DFT results

r2SCAN gives the Cd-In-Pb compound CdIn2Pb3 (Cmmm, No. 65) a shear modulus of 5 GPa and a tensile modulus of 15 GPa.
r2SCAN predicts that Zr3Zn2O (P4132) has a shear modulus of 73 GPa and a tensile modulus of 185 GPa.
r2SCAN predicts that zirconium thallium carbide (Zr4TlC3) (P63/mmc, No. 194) has a shear modulus of 110 GPa and a tensile modulus of 267 GPa.
r2SCAN+rVV10 predicts that In5SnAs3Te (P1, No. 1) has a shear modulus of 23 GPa and a tensile modulus of 60 GPa.
r2SCAN gives zinc gallium tin phosphide (ZnGa2SnP4) (I-42m, No. 121) a shear modulus of 50 GPa and a tensile modulus of 124 GPa.
r2SCAN+rVV10 gives magnesium zinc selenide (MgZn3Se4) (I-42m, No. 121) a shear modulus of 25 GPa and a tensile modulus of 67 GPa.
r2SCAN gives yttrium cobalt antimonide (YCoSb2) (P4/nmm, No. 129) a shear modulus of 44 GPa and a tensile modulus of 111 GPa.
r2SCAN predicts that iron nickel arsenide (FeNiAs4) (P21/c, No. 14) has a shear modulus of 83 GPa and a tensile modulus of 202 GPa.
r2SCAN+rVV10 gives protactinium mononitride (PaN) (Fm-3m, No. 225) a shear modulus of 102 GPa and a tensile modulus of 268 GPa.
r2SCAN predicts that lead metagermanate (PbGeO3) (R-3, No. 148) has a shear modulus of 23 GPa and a tensile modulus of 57 GPa.
r2SCAN predicts that the La-Mg-Co compound La4Mg3Co2 (P2/m, No. 10) has a shear modulus of 17 GPa and a tensile modulus of 43 GPa.
r2SCAN gives barium strontium molybdenum oxide (BaSrMo2O6) (P4/mmm, No. 123) a shear modulus of 91 GPa and a tensile modulus of 235 GPa.